First-principles data

## O hopping along O-Si⁴⁺-O in amorphous SiO2, model D (around 18: Si-O-Si 116° and 148°)
PET-MAD (a learned potential) results
energy change in the hop: 1.14 eV
migration barrier: 2.68 eV